Calculated properties

DFT (r2SCAN) gives the Ba$_{\mathrm{Sr}}$ defect in SrMg$_2$Pd (space group Cmcm) (substitution level 1/8) a ⟨d$_{NN}$⟩ (dopant site, 13-fold coordination) of 3.586 Å and a relative variation of the volume per atom of 1.006 %.
DFT (r2SCAN) predicts that the Al$_{\mathrm{Si}}$ defect (next to 6 Fe, 1 Ir and 6 Si) in Fe$_3$IrSi$_4$ (space group R3) (substitution level 1/16) (remark: doubtful: the cells may differ in a second way, such as a distortion that only some of them made, so their differences needn't come from the stated change) has a ⟨d$_{NN}$⟩ (dopant site, 13-fold coordination) of 2.632 Å.